First-principles data

Compound	Space group	System	Method	Remark	Result	expt.
half-Heusler SnCuMg	-	-	r²SCAN	-	density of states N(E) averaged over approximately EF ± 0.2 eV 0.331 states/eV per atom; average Fermi velocity 10.32 10⁵ m/s; Hill-averaged shear modulus GH 40.72 GPa; Young's modulus (Voigt–Reuss–Hill average) 103.0 GPa; elastic tensor component C11 124.4 GPa; elastic tensor component C12 46.92 GPa	-
AlGaO3	R32	-	GGA-PBE	-	theoretical density 5.101 g cm⁻³; nearest-neighbor distance averaged over all atoms 1.914 angstrom; cell parameter a 4.941 angstrom; unit-cell parameter c 13.37 angstrom; Al-site bond length averaged over the 6 nearest neighbours 1.944 angstrom	-
Sn2GeSiO6	R3	-	MACE-MPA-0 (machine-learned potential)	without LO-TO splitting	highest Γ-point phonon frequency 688 1/cm	-
CoFe5B6	Amm2	-	WC	-	density of states N(E) averaged over approximately EF ± 0.4 eV 0.728 states/eV per atom; near-EF spin polarization -42.23 %; largest atomic spin magnetic moment 1.510 μ_B	-
ZnPd2Ti	P4/mmm	-	r²SCAN	doubtful: it includes the strain energy of another functional's geometry	formation energy from the elements -0.57 eV atom⁻¹	-
Sn3SeTe2	P-3m1	-1.5% biaxial strain in the (0001) plane	GGA-PBEsol	-	out-of-plane strain ε⊥ for the (0001) orientation 1.573 %	-
Al3In5P4As4	Cm	-	PBE+D3(BJ)	-	formation energy from the elements -0.29 eV atom⁻¹	-
In2Pt10CSe	Pmmm	-	GGA-PBE	-	formation energy from the elements 0.03 eV atom⁻¹	-
HfVN2	P-6m2	-	LDA+SOC	-	density of states N(E) averaged over approximately EF ± 0.2 eV 0.460 states/eV per atom; average Fermi velocity 3.157 10⁵ m/s	-
Fe3Mn	P4/mmm	-	MEAM (force field)	-	volume 11.9 Å³ per atom	-
PbZnSSe	P3m1	-	LDA	-	calculated band-gap energy 0.17 eV	-
paraelectric NbLiO3	-	-1.5% biaxial strain in the (0001) plane	WC	-	total energy per atom referenced to zero strain 4.282 meV/atom; mean biaxial stress (tension positive) -4.323 GPa	-
Mo3WS8	Pmm2	-1% biaxial strain in the (010) plane	PBE+D3(BJ)	-	cell parameter a 3.119 angstrom; lattice parameter b 12.13 angstrom; unit-cell parameter c 5.403 angstrom; theoretical density 5.916 g cm⁻³; nearest-neighbor distance averaged over all atoms 2.394 angstrom; shortest W nearest-neighbour distance 2.394 angstrom	-
rock-salt HfN	Fm-3m	-	r²SCAN	-	elastic tensor component C44 130.5 GPa; ν (Hill average) 0.255; polycrystalline longitudinal elastic wave velocity vl 6.110 km/s; transverse acoustic velocity vT in polycrystalline form 3.503 km/s; θD from the mean sound velocity 513.7 K	C44 150 GPa (rock salt), Poisson's ratio 0.25 (cubic), Debye temperature 291 K (NaCl type, 298 K, diffraction, X-ray Debye-Waller factors)
Ge3Si	P-6m2	-2% uniaxial strain along [0001]	HSE	doubtful: the step to a band edge, which was taken from another method's bands, may not hold here	calculated band-gap energy 0.65 eV	-
WTa	Cmmm	-	LDA	-	density of states N(E) averaged over approximately EF ± 0.4 eV 0.717 states/eV per atom	-
Ir3Cr	Pm-3m	-	MACE-MPA-0 (machine-learned potential)	-	lowest Γ-point phonon frequency excluding acoustic modes (imaginary reported as negative) 115.7 1/cm	-
CuPF4	Cmmm	at 12 GPa	LDA	-	magnetic moment per atom 0.00 Bohr magnetons per atom	-
Al4Ba	I4/mmm	+1.5% biaxial strain in the (001) plane	LDA	-	out-of-plane strain ε⊥ for the (001) orientation -0.968 %	-
FeRuTa2	P4/mmm	on the lattice of V2RuFe	LDA	-	density of states N(E) averaged over approximately EF ± 0.2 eV 0.934 states/eV per atom; average Fermi velocity 3.540 10⁵ m/s; near-EF spin polarization 21.21 %; largest atomic spin magnetic moment 0.851 μ_B	-
GeSiO4	C2	+1% biaxial strain in the (010) plane	GGA-PBE	-	d_max from O to its first coordination shell 1.771 angstrom; out-of-plane strain ε⊥ for the (010) orientation -0.152 %	-
TiMo	Cmmm	+0.5% biaxial strain in the (001) plane	EAM (force field)	doubtful: it relaxed to a cell whose proportions differ from the given one's by over 8%	total energy per atom referenced to zero strain 0.841 meV/atom; mean biaxial stress (tension positive) 1.625 GPa	-
AlAuAsI	R3m	-	SCAN	-	orientationally averaged effective hole mass (harmonic average) 0.297 m₀	-
V6AuSi	Pm-3	-	GGA-PBE	-	magnetic moment per atom 0.25 Bohr magnetons per atom	-